Computed values

1. amorphous InGaZnO4 (cooled at 270 K/ps), Ga atom (bonded to 4 O; 3.67 Å from the defect) at an O vacancy holding two H (charge +2; as one H on metal and a hydroxyl; the missing O was bonded to 2 In and 2 Zn; nearest metals Zn at 1.7 Å, Zn at 1.9 Å, In at 2.9 Å, In at 3.4 Å and Ga at 3.5 Å): r2SCAN (remark: such values missed their lab check; a learned potential made the glass; includes a lasting rearrangement of the glass) ⁷¹Ga quadrupole coupling constant (C_Q) -18.5 MHz, EFG asymmetry parameter η 0.83